DFT results

r2SCAN+rVV10 gives monoclinic HgI3 (C2) an electron effective mass of 0.54 m_e.